Simulation summary

Compound & Symmetry & Functional & Formation energy per atom [eV/atom] & experiment \\
\hline
radium iron ruthenium oxide Ra$_2$FeRuO$_6$ & P$\bar{6}$m2 & r2SCAN+U & -2.16 & - \\
zirconium chloride ZrCl$_3$ & Immm & r2SCAN+rVV10 & -2.05 & ZrCl3 (phase not stated): formation enthalpy -179 kcal/mol (single crystal, 298.15 K) \\